## polar orthorhombic (Pca21) ZrO$_2$ with La on 6.25% of the cation sites and compensating vacancies on 1.56% of the O sites, no applied stress, random alloy modelled by one Zr$_{30}$La$_2$O$_{63}$ SQS, single-domain, axis convention: 1 the longest axis, 3 parallel to P on the fluorite-referenced branch
r2SCAN+rVV10 results
remark: not checked against measurements
piezoelectric tensor component d$_{33}$: -2.9 pm/V
piezoelectric tensor component d$_{31}$: -2.5 pm/V
piezoelectric tensor component d$_{32}$: -3.6 pm/V
piezoelectric tensor component d$_{15}$: -3.8 pm/V
piezoelectric tensor component d$_{24}$: 8.3 pm/V
effective piezoelectric coefficient d33,f of a clamped film along c: -4.89 pm/V

## gadolinium-doped wurtzite Al$_{0.83}$Sc$_{0.17}$N (12.5% of cation sites), cell and ions relaxed to zero stress, one Al$_{34}$Sc$_8$Gd$_6$N$_{48}$ SQS cell, single ferroelectric domain
HSE06 results
remark: the same calculation in r2SCAN+rVV10 missed its lab check
piezoelectric tensor component d$_{33}$: 15.9 pm/V
piezoelectric tensor component d$_{31}$: -6.2 pm/V
piezoelectric tensor component d$_{15}$: -3.3 pm/V
effective piezoelectric coefficient d33,f of a clamped film along c: 9.25 pm/V